Computed values

With r²SCAN, we obtain for Ag2ZnSnS4 [I-4] a max. Γ phonon freq. (computed cell) of 339.6 cm^-1.